According to r²SCAN, monoclinic OPr₂Se₂ [P2₁/c] (remark: 4f levels left out) has a calculated band gap of 2.42 eV.

At the HSE06 level, tetragonal I₄K₂Sr [I4̄2d] shows a calculated band gap of 4.71 eV.